{"compound": "sodium lithium indium oxide Na4LiInO4", "space_group": "C2", "method": "DFT-r2SCAN", "one-third of the trace of the high-frequency dielectric tensor": 3.246, "n∞ (orientational average)": 1.802}
{"compound": "SrPd2Al3 intermetallic", "space_group": "P6/mmm", "system": "constrained to the SrCu2Al3 lattice", "method": "DFT-HSE06", "calculated E_gap [eV]": 0.00}